First-principles data

formula	space group	system	theory	remark	result
SiGe	P3m1	neutral Ge vacancy (site 1 of 3), under +1.5% of biaxial strain in the (0001) plane ({111} on the underlying cubic axes), 24-atom cell, Ge-rich	DFT-LDA	doubtful: it includes the strain energy of another functional's geometry	defect formation enthalpy ΔHf 3.3 eV
LiRh2Si2	P4/mbm	neutral Rh vacancy, 30-atom simulation cell	r2SCAN+SOC	-	density of states N(E) averaged over approximately EF ± 0.4 eV 0.254 states/eV per atom
Ga2TeSe	P3m1	2D sheet, 2 ML	PBE0@PBE	doubtful	E_vac − E_VBM 6.1 eV
VF4	-	sheet	DFT-LDA	-	maximum spin magnetic moment on a single atom 0.959 μB